Calculated properties

CaIn2P2(0001) [P6_3/mmc] on top of SrMg2Bi2(0001) [P-3m1] by r2SCAN+rVV10 -> ideal work of separation 0.99 J/m², minimum interfacial distance 2.83 Å, dipole-induced potential shift at the interface 0.86 eV
Pb(111)/PtSi(210) interface by r2SCAN+rVV10 -> ideal work of separation 1.41 J/m², effective work of adhesion min(W_sep, 2γ_metal) 0.93 J/m², wetting angle θ 0 degrees, equilibrium interface separation deq 1.95 Å
Pnma Sr2Si(100) on Fd-3m Ge(111) by r2SCAN+rVV10 -> ideal work of separation 1.37 J/m², minimum interfacial distance 2.66 Å, dipole-induced potential shift at the interface -2.72 eV
P-3m1 PtSe2(0001) on F-43m BN(110) by r2SCAN+rVV10 (remark: this method failed a lab check: work of separation) -> ideal work of separation 0.32 J/m²